At the GGA-PBEsol level, Cu2LiS3SeV in No. 8 (remark: doubtful) shows a static εr of 7.

At the GGA-PBEsol level, N3TaVZr in No. 143 shows a density of states within about 0.4 eV of the Fermi energy of 0.335 states/eV per atom, a Voigt–Reuss–Hill shear modulus of 152.3 GPa, an E_VRH of 384.6 GPa, an elastic modulus C11 of 469.3 GPa, an elastic modulus C12 of 198.6 GPa and an elastic modulus C13 of 130.3 GPa.

At the MACE-MPA-0 (machine-learned potential) level, Sc2InAuO6 in P-1 shows a Voigt–Reuss–Hill shear modulus of 53.57 GPa, an E_VRH of 141.3 GPa, a Γ-point frequency of the computational cell's topmost phonon branch of 600.1 cm⁻¹, a mixing energy relative to Sc3AuO6 and In3AuO6 in the P-1 structure of 11.76 meV atom⁻¹, a ν_VRH of 0.319 and a speed of sound (longitudinal, polycrystalline) of 5.451 km s⁻¹.

At the r²SCAN level, IrLiSe2 in No. 166 (+1.5% biaxial strain in the (11-20) plane) (remark: doubtful) shows a direction-averaged optical dielectric constant of 11.12 and an orientationally averaged refractive index in the long-wavelength limit of 3.334.

At the GGA-PBEsol level, BaZn5 in No. 191 shows an electron-phonon resistivity at 300 K of 27 μΩ-cm.

According to GGA-PBEsol, AsN3Nb2Ta2 in No. 25 has an average volume per atom of 12 Å³/atom.

According to rev-vdW-DF2, OZr4 in No. 221 has an average volume per atom of 19 Å³/atom.

At the GGA-PBEsol level, HfHg3N6Ti2 in No. 12 shows a frequency of the lowest Γ-point optical mode (negative values denote imaginary frequencies) of -30.94 cm⁻¹.

At the r²SCAN level, Fe5Nb in No. 216 (at 6 GPa) shows an average volume per atom of 12 Å³/atom.

According to MACE-MPA-0 (machine-learned potential), CrNb2Ti in No. 123 (remark: doubtful: the cell is unstable against strain in DFT) has a bulk modulus B of 152 GPa.

According to DFT-LDA, CuGeInSeTe3 in No. 1 has a formation energy of -0.2 eV per atom.

According to r²SCAN, F2Mg4O3 in No. 12 has an average volume per atom of 10 Å³/atom.